Calculated properties

Compound & Symmetry & Case & Theory & Remark & Result \\
\hline
ordered Cs$_{0.5}$Li$_{2.5}$Bi & P3m1, No. 156 & - & HSE06 hybrid DFT & - & computed E$_{gap}$ 0.30 eV \\
ordered Mg$_{0.5}$Cd$_{0.5}$SnP$_2$ & I$\bar{4}$, No. 82 & - & HSE06 hybrid DFT & - & computed E$_{gap}$ 1.67 eV \\
ZrMo$_2$SiC$_4$ & P3m1, No. 156 & - & r2SCAN meta-GGA & - & enthalpy of formation 0.02 eV/atom \\
TaTiN$_2$ & P31m, No. 157 & - & BEEF-vdW & - & cell volume per atom 11.1 Å³ per atom \\
In$_2$SnTe$_4$S & P1, No. 1 & - & r2SCAN meta-GGA & doubtful: it relaxed to a cell whose proportions differ from the given one's by over 8% & low-frequency dielectric constant 12.0 \\
PdAg3Zn4 & P4/mmm & - & HISS & - & lowest zone-centre optic mode frequency (negative when imaginary) 63.12 cm-1 \\
orthorhombic B4 Ti1 Y1 & No. 47 & periodic 1/1 multilayer & DFT (PBEsol) & - & enthalpy of formation -0.78 eV/atom \\
CdZn$_3$Hg$_2$S$_5$Se & Cm, No. 8 & (001)-plane biaxial strain: +3.6% & r2SCAN+SOC & - & energy relative to the unstrained structure 20.40 meV/atom; average of the two in-plane principal stresses (tension taken as positive) 3.881 GPa \\
KIrSe2 & R-3m & - & GAM & - & computed E$_{gap}$ 0.94 eV \\
VRu$_2$Si & Fm$\bar{3}$m, No. 225 & pressurized to 2.5 GPa & HSE06 hybrid DFT & not the ground state & density of electronic states g(E) within roughly 0.2 eV on either side of the Fermi level 0.418 states/eV per atom; spin polarization near the Fermi level 99.50 %; max. atomic spin moment m$_s$ 1.131 μ_B \\
ordered In$_{0.6}$Ga$_{0.4}$As$_{0.8}$Sb$_{0.2}$ & R3m, No. 160 & pressurized to 4.5 GPa & optPBE-vdW & - & lowest zone-centre optic mode frequency (negative when imaginary) 18.49 cm-1 \\
MnGa$_2$ & P4/mmm, No. 123 & - & DFT-LDA & - & cell volume per atom 14.9 Å³ per atom \\
RuIrNiAl$_3$ & P3m1, No. 156 & - & DFT (PBEsol) & - & density of electronic states g(E) within roughly 0.2 eV on either side of the Fermi level 0.449 states/eV per atom; modulus of rigidity (Hill average) 89.18 GPa; Young's modulus E in the Hill approximation 234.7 GPa; C$_{11}$ 358.4 GPa; C$_{12}$ 150.2 GPa; C$_{13}$ 124.2 GPa \\
CdZn$_2$As$_2$ & R$\bar{3}$m, No. 166 & - & DFT-LDA & - & density of electronic states g(E) within roughly 0.2 eV on either side of the Fermi level 0.414 states/eV per atom \\
NbMoSi & Ima2, No. 46 & - & AM05 & doubtful: it includes the strain energy of another functional's geometry & enthalpy of formation -0.52 eV/atom \\
NaLiMgSe$_2$ & I$\bar{4}$m2, No. 119 & - & DFT-LDA & - & cell volume per atom 21.7 Å³ per atom \\